r²SCAN predicts that MgGaAs (space group C2) has a formation energy of -0.42 eV/atom.

r²SCAN gives Ba<sub>4</sub>SrAu<sub>2</sub> (space group Ima2) a net spin moment (with spin-orbit coupling) of 0.45 μB per formula unit.